compound, symmetry, measured, functional, remark, formation energy [eV atom⁻¹]
SnSiO4, Cc, -, r2SCAN meta-GGA, doubtful: it includes the strain energy of another functional's geometry, -2.21
ordered CoPtSi0.5Ge0.5, P-6m2, -, DFT (PBE), doubtful: it includes the strain energy of another functional's geometry, -0.22
alpha-PbO2-type germanium dioxide, -, GeO2 (phase not stated): formation enthalpy -538 kJ/mol (298 K), DFT-LDA, doubtful: it includes the strain energy of another functional's geometry, -1.98
Au4Zr3, R-3, -, r2SCAN meta-GGA, -, -0.56
Al3Nb3C5, P6_3/mmc, -, DFT (PBEsol), -, -0.32
rhombohedral LaGaO3, -, -, DFT (PBE), -, -2.64
Zr3Mo3Si2, R32, -, revTPSS, doubtful: it includes the strain energy of another functional's geometry, -0.35
BiAlO4, P3_121, -, DFT (PBEsol), -, -1.54
Al2LuYO6, P-3m1, -, SevenNet-l3i5 (machine-learned potential), -, -3.28
CuAuCl2, P4/mmm, -, DFT (PBE), -, -0.03
ordered ScAl0.5Ga0.5As2, P4/mmm, -, PET-MAD-S 1.6 (machine-learned potential), -, -0.79
Zr2Si6C5Ge3, P3m1, -, PET-OMAD-S (machine-learned potential), doubtful: it includes the strain energy of another functional's geometry, 0.04
Sc2YN3, P-3m1, -, LAK, doubtful: it includes the strain energy of another functional's geometry, -1.99
CdSnS2, P-6m2, -, PET-OMat-S (machine-learned potential), doubtful: it includes the strain energy of another functional's geometry, -0.30
AlB3N4, Imm2, -, PBE+D3(BJ), -, -0.82
Ir2RuWO8, Cmmm, -, DFT (PBE), -, -1.18